DFT results

crystal; space group; case; method; mean electron effective mass [m_e]
Ba2SrCl6; P-62m; -; PBEsol; 0.57
CsPbI2Br perovskite; P4/mmm, #123; -; PBE; 0.18
Sc2Pb4NbBiO12; Pmm2, #25; -; PBEsol; 0.57
LiNbO3-type MgSiO3; -; -; LDA; 0.43
PbSn3O4; Amm2; sheet, 2 layers; optB86b-vdW; 0.42
ScGaY2N4; Pm, #6; -; LDA; 0.42
AgMg2GaS4; Pmn21, #31; -; PBEsol; 0.21
Hf3ZrS8; P-3m1, #164; -; GLLB-SC; 0.64
Sn3PtSe2S6; R-3m; -; WC; 0.63
BaPbSr2Sn4O12; I4/mmm, #139; -; PBE; 0.18
CdZnTe2; P-4m2, #115; -; r2SCAN; 0.11
HfSSe; P21/m, #11; -; PBE+D3(BJ); 0.65